crystal	symmetry	method	remark	result
Al4Co4TaTi3	Pmm2	EAM (force field)	doubtful: it relaxed to a cell whose proportions differ from the given one's by over 8%	Hill shear modulus 40.38 GPa; E_VRH 110.2 GPa; ν_H 0.364; longitudinal wave velocity of the polycrystalline aggregate 5.533 km s⁻¹; polycrystalline transverse sound velocity 2.555 km s⁻¹; Debye temperature from elastic wave velocities 347.9 K
BCu2Pd6	Fm-3m	MACE-MPA-0 (machine-learned potential)	-	Hill shear modulus 46.51 GPa; E_VRH 125.8 GPa; single-crystal elastic constant C11 190.9 GPa; single-crystal elastic constant C12 118.0 GPa; single-crystal elastic constant C44 54.75 GPa; ν_H 0.353
AsCLu3	Cmcm	PET-OMat-S (machine-learned potential)	-	Hill shear modulus 56.89 GPa; E_VRH 140.6 GPa; ν_H 0.236; longitudinal wave velocity of the polycrystalline aggregate 4.039 km s⁻¹; polycrystalline transverse sound velocity 2.376 km s⁻¹; Debye temperature from elastic wave velocities 288.0 K
AsCsNa2	R3m	MACE-MPA-0 (machine-learned potential)	-	Hill shear modulus 7.52 GPa; E_VRH 18.57 GPa; energy relative to the Pmmn phase 22.56 meV/atom; ν_H 0.235